Simulation summary

When BuPO3H2 adsorbed on dried amorphous SiO2, with strained, exposed Si and 1.4 free OH per nm² (coverage 0.69 per nm², intact) is calculated with r2SCAN+rVV10 (remark: this method missed its lab check; one small patch, and a learned potential made the glass; the surface is metastable, as it has a lower form; at best metastable, as a reacted form is lower in r2SCAN+rVV10), the adsorption energy E_ads (negative = exothermic) is -2.48 eV.
When SiMe3(OMe) adsorbed on Si(100)-(2×1), with one OH and one H on each dimer, and every OH on the same side of the row (coverage 0.85 per nm², intact) is calculated with r2SCAN+rVV10 (remark: not checked against measurements), the adsorption energy E_ads (negative = exothermic) is -0.71 eV.
When H2O adsorbed on Ru(0001) precovered with 1.3 PhEt per nm² (1.59 nm² cell, PhEt: ethylbenzene) is calculated with optB88-vdW//rev-vdW-DF2 (remark: the same calculation in rev-vdW-DF2 missed its lab check on clean surfaces), the E_ads (negative if bound) is -0.55 eV.
We ran rev-vdW-DF2//r2SCAN+rVV10 on O3 precursor or reactant on a fluorinated α-Al2O3(0001) surface with 15.3 bridging fluorine atoms per nm² (coverage 0.73 per nm², intact) (remark: not checked against measurements) and found that its adsorption energy E_ads (negative = exothermic) is -0.14 eV.
When N atom adsorbed on the amorphous HfO2 surface at 6.7 OH/nm² (coverage 0.84 per nm²) is calculated with RPBE-D3//r2SCAN+rVV10 (remark: not checked against measurements; one small patch, and a learned potential made the glass; a bond of the surface opens), the adsorption energy E_ads (negative = exothermic) is -1.67 eV and the adsorption energy relative to ½ N2 is 3.39 eV.